Computed values

Br1 I1 Pb1 in Pnma, No. 62 / GW (G₀W₀@r2SCAN) / computed smallest valence-to-conduction band gap at the same k-point 3.664 eV
In6 N1 P5 in P3m1, No. 156, point defect Si(N), 1 in every 4 substituted / MS1 (remark: doubtful: the moment doesn't fit the electron count, so bands are partly filled on this k-mesh) / total spin moment per cell 1.164 Bohr magnetons / highest spin magnetic moment among all atomic sites 0.162 Bohr magnetons
ordered Bi2Te0.5S2.5 in Pmn21, No. 31 / r2SCAN+D3(BJ) / heat of formation -0.4 eV per atom
InGeTe3 in P-31m / rVV10 (remark: doubtful: the gap is so narrow that the bands may be crossed or inverted) / computed bandgap 0.0 eV
Cu4 S5 Se2 Sn2 Te1 Zn2 in P1, No. 1, closely spaced dopants / GGA-PBEsol / computed gap between the highest occupied and lowest unoccupied levels 0.000 eV
Ba2AuP, (110) film, about 8 Å thick (on the ordered crystal's own axes), with As for the outermost P / GGA-PBEsol (remark: doubtful) / thickness between the outermost atoms 5.441 Å
GeSi6C in R3m, (11-20) surface, 3.7 Å film / BLYP / ionization potential 4.5 eV
CdZn3S4 in R3m, (11-20) surface, 7.7 Å film / GGA-PBEsol / surface energy 0.4 J m-2
Co2AlSi2 in P-3m1, Sb substituting for Al, 1 in 6 / r2SCAN+rVV10 / density of electronic states g(E) within roughly 0.4 eV on either side of the Fermi level 0.258 states/eV per atom
Cs1 F1 O7 P2 Si1 in P21, No. 4, point defect In(Si), 1 in every 4 substituted / HLE16 / total spin moment per cell 1.001 Bohr magnetons / highest spin magnetic moment among all atomic sites 0.178 Bohr magnetons
(10-10)-oriented Al3 Pd4 Zr1 surface in R-3m, No. 166, 3.8 Å thin film / HSEsol / density of electronic states g(E) within roughly 0.2 eV on either side of the Fermi level 0.497 states/eV per atom
Mo2 Se2 Te4 W1 in P-6m2, No. 187, point defect Bi(Te) (site 2 of 2), 1 in every 16 substituted / GGA-PBEsol (remark: doubtful: the moment doesn't fit the electron count, so bands are partly filled on this k-mesh) / total spin moment per cell 0.577 Bohr magnetons / highest spin magnetic moment among all atomic sites 0.125 Bohr magnetons
Zr6ZnSb2 in P-62m, (10-10) surface, 19.8 Å film / r2SCAN+SOC / work function 3.7 eV
Hf2WAl3 in R-3m / r²SCAN / heat of formation -0.4 eV per atom
Cu4Mg2SiGeS8 in Amm2 / LDA (remark: doubtful: it includes the strain energy of another functional's geometry) / heat of formation -0.7 eV per atom
Hg3 Se2 Te4 Zn3 in Cm, No. 8, point defect Se(Te)⁰ (next to 3 Hg and 1 Zn), 36 atoms per supercell, pure elements as reference / LDA (remark: doubtful: it includes the strain energy of another functional's geometry) / formation energy -0.1 eV